PET-OMAD-S (machine-learned potential) run on tetragonal WTa2Al (P42/mmc, No. 131) finished: ΔH_f = -0.11 eV per atom
DFT-PBEsol run on orthorhombic BaIrRhB2 (F222, No. 22) (remark: doubtful: it relaxed to a cell whose proportions differ from the given one's by over 8%) finished: V/N = 17.1 Å3/atom